When B on Ga's site next to Mn on Ga's site in wurtzite GaN (P63mc) (charge +1, spin 3/2, about C1 symmetry, nucleus: Mn with 4 N at 1.87 to 1.94 Å, part of the defect and with the most spin) is calculated with DFT-HSE06 (remark: transition-metal guests' couplings missed their lab check; the orbital term is left out, and may be large), the ⁵⁵Mn isotropic hyperfine coupling constant is -80.8 MHz and the axial hyperfine constant b(⁵⁵Mn) (A∥ = A_iso + 2b) is -23.5 MHz.